[rev-vdW-DF2] Mo(C6H6)2* on the Si-terminated hexagonal MoSi2(10-11) surface: ΔZPE of adsorption = 0.05 eV, total net Bader charge summed over the adsorbate atoms = 0.41 e, adsorption-induced work function shift Δφ for a surface area of 1.78 nm² per adsorbate = -1.36 eV, maximum harmonic vibrational wavenumber of the adsorbate = 3100 cm^-1
[RPBE//r2SCAN+rVV10] clean Si0.75Ge0.25(001)-2×1, strained to the lattice of Si (−1.0%), reaction AsH3(g) → AsH2* + H* (dissociative adsorption) at the two atoms of one dimer (bare Ge and bare Ge), 2.36 nm² cell (remark: not checked against measurements; one random arrangement of the alloy; the adsorbed state is at another site): adsorption energy of the reactant before it reacts (negative values mean binding) = -0.36 eV
[HSE] Si, Ti interstitial defect (Ti_i), charge +1, spin 3/2, about Td symmetry, nucleus: Ti with 10 Si at 2.47 to 2.77 Å, part of the defect and with the most spin: net spin within the atom's Voronoi cell = 1.627 electrons, N_s↑ − N_s↓ in the atom's PAW sphere = 0.014 electrons, spin-up minus spin-down p occupation in the atom's PAW sphere = 0.018 electrons, d contribution to the site's PAW-sphere spin magnetisation = 1.369 electrons
[one-shot HSE06 on r2SCAN+rVV10 orbitals and geometries] isolated slab with 6 metal-atom layers built from bulk antipolar Pbca HfO2 in the (100) orientation, hkl for a 10.0 × 5.2 × 5.0 Å cell, 1 O_ads (peroxo) per 26 Å² cell per side (remark: this method missed its lab check; the k-mesh can miss a band edge): bulk-referenced ionization potential (average of the two surfaces) = 8.70 eV